formula	case	method	remark	result
hydroxylated (101) surface of α-cristobalite SiO2, 4.9 OH nm⁻², all single silanols	reaction O-Ge(OMe)3* + Sb(SiMe3)3 → O-Ge(OMe)2(Sb(SiMe3)2)* + SiMe3(OMe) (ligand swap with a co-reactant; following O-H* + Ge(OMe)4 → O-Ge(OMe)3* + MeOH; the grafted Ge is bonded to one O of the surface), 1.63 nm² supercell	HSE06-D3(BJ)//r²SCAN+rVV10	not checked against measurements	reactant adsorption energy (negative if bound) -0.91 eV; E_rxn (separated products vs. separated reactants) -1.41 eV; overall reaction energy at the best site found, separated reactants to separated products -1.57 eV; reaction energy to the adsorbed product state, referenced to the separated reactants, before desorption -1.85 eV; ΔE_des of the gaseous product 0.44 eV
H-Si(100) surface (2×1, 1 H on each dimer atom)	etch step (*Si)2(*SiH)Si• + COF2(g) → (*Si)2(*SiH)SiF + COF(g) (the dangling bond taking F from COF2), cell area 1.18 nm²	HSE06-D3(BJ)//r²SCAN+rVV10 with a CCSD(T) cluster correction	not checked against measurements	E_ads of the reactant (negative if bound) -0.20 eV; energy of reaction for infinitely separated reactants and products -0.59 eV; E(adsorbed products) − E(separated reactants) -0.79 eV; E_des of the gaseous product 0.20 eV